* Li1 Na1 Nb1 O6 Ta1 (space group R3, #146), (10$\bar{1}$0) biaxial strain, ε = +1%: PBE average volume per atom 11.9 Å^3/atom
* Ga3Al2N2Sb3 (space group Cm): WC average volume per atom 20.2 Å^3/atom